First-principles data

NaSi₁₇ type-II silicon clathrate by r²SCAN → ħω_p (intraband, unscreened) 1.41 eV, position of the lowest plasmon resonance 16.04 eV, fraction of incident sunlight absorbed by an opaque specimen 69 %, T_lum (film thickness 10 nm) 58 %, mean imaginary part of the interband dielectric function from 800 to 2500 nm 6.8
trirutile-type Li₂MoF₆ by r2SCAN+U → linear pressure coefficient of Eg -7.8 meV/GPa, calculated bandgap volume deformation potential αV 0.44 eV, calculated dE_g^dir/d ln V -0.07 eV, d(log moment)/d(log volume) 0.02, B 56.8 GPa
Rh₅Ir [Amm2] by r²SCAN → average Rh Bader charge 0.03 e, average Ir Bader charge -0.13 e
SrCa₂Ag₆ [P6/mmm] by r²SCAN → average Sr Bader charge 1.37 e, average Ca Bader charge 1.42 e, average Ag Bader charge -0.70 e
Ca₂Cu₃ZnP₄ [P4̄m2] by r²SCAN → magnitude of CQ(Zn) 1.74 MHz, highest nuclear quadrupole resonance frequency of zinc 0.523 MHz
CaAg4Al [Cmmm] by r²SCAN → single-crystal elastic constant C44 24.1 GPa, single-crystal elastic constant C55 31.4 GPa, single-crystal elastic constant C66 28.4 GPa
Y₃Ni₇Zn₂ [R3̄m] by r²SCAN → density of states at the Fermi energy 0.49 per eV per atom
Rh₂AuZn₃ [P4/mmm] by r²SCAN → ε″ (interband, 3 eV) 9.9, ε″ (interband, 5 eV) 6.1
Na₃OsCl₈ [C222] by r2SCAN+rVV10 → electron effective mass 10.00 mₑ
Cs2KNpO4 [P2/m] by r²SCAN → distance to the convex hull 46 meV per atom, E_coh 4.64 eV atom⁻¹, mass density 6.13 g/cc, formation energy with SOC -2.409 eV atom⁻¹
SeF [P1] by r2SCAN+rVV10 → hole effective mass at 18° from the b axis 1.6 mₑ, hole effective mass at 21° from the normal to the bc plane 1.7 mₑ, mh at 2° to the (001) plane normal 46 mₑ
RbIr2F11 [Ibam] by r²SCAN → distance to the convex hull 17 meV per atom, E_coh 3.66 eV atom⁻¹, mass density 4.40 g/cc, formation energy with SOC -1.921 eV atom⁻¹
MgGa2TiO6 [R3] by r²SCAN → shortest Ga–O bond length 1.89 Å, shortest Ti–O bond length 1.90 Å, shortest Mg–O bond length 2.01 Å
Fr₃IrH₆ [Fm3̄m] by r²SCAN → iridium 5d occupation number per atom 8.1, occupied Ir 5d band centre relative to the VBM -0.99 eV, hydrogen 1s occupation number per atom 1.4, occupied H 1s band centre relative to the VBM -2.34 eV
ScPt2Cu [I4/mmm] by r²SCAN → mean Bader basin volume V_Bader of Sc 9.3 Å3, mean Bader basin volume V_Bader of Pt 19.9 Å3, mean Bader basin volume V_Bader of Cu 12.0 Å3
K2H2S [I4/mmm] by r2SCAN shifted to the HSE06 gap → index of refraction at 589 nm for light polarized perpendicular to the c-axis 1.77, refractive index at 589 nm for light polarized along c 1.91
CaNi [R3̄m] by r2SCAN+rVV10 → real part ε1 of the complex permittivity for 633 nm light -0.85, dielectric loss factor ε″ at 633 nm wavelength 11
HfIr₆Zn₅ [Cmmm] by r²SCAN → ε″ (interband, 0.5 eV) 61, ε″ (interband, 0.75 eV) 34, ε″ (interband, 1 eV) 18, ε″ (interband, 1.25 eV) 13, ε″ (interband, 1.5 eV) 12, ε″ (interband, 2 eV) 15
SrBi [P4/mmm] by r2SCAN+rVV10 → spectral extent of optical hyperbolicity 0.48 eV, mean imaginary part of the interband dielectric function from 800 to 2500 nm 3.3
IrTe₇Cl₇ [P1̄] by r2SCAN+rVV10 → volume 28 Å³ per atom
KTlB2Cl8 [R-3] by r2SCAN+rVV10 → potassium 3p occupation number per atom 6.0, occupied K 3p band centre relative to the VBM -11.49 eV, thallium 6s occupation number per atom 2.0, occupied Tl 6s band centre relative to the VBM -2.17 eV, thallium 6p occupation number per atom 0.7, boron 2p occupation number per atom 2.1
Hf₂Ni₅Cu₂ [C2/m] by r²SCAN → hafnium 5d occupation number per atom 3.2, band center ε_5d − EF of occupied Hf states -2.80 eV, nickel 3d occupation number per atom 8.9, band center ε_3d − EF of occupied Ni states -1.86 eV, copper 3d occupation number per atom 9.7, band center ε_3d − EF of occupied Cu states -3.56 eV
RbFeBP₂O₈(OH) [P2₁/c] by r2SCAN+U → K0 42 GPa
CeTcIrSi₂ [I4̄m2] by r²SCAN → Ce 5d partial density of states at the Fermi level per eV per Ce atom 0.56, Ce 4f partial density of states at the Fermi level per eV per Ce atom 1.29, Tc 4d partial density of states at the Fermi level per eV per Tc atom 0.88, Ir 5d partial density of states at the Fermi level per eV per Ir atom 0.23, Si 3p partial density of states at the Fermi level per eV per Si atom 0.18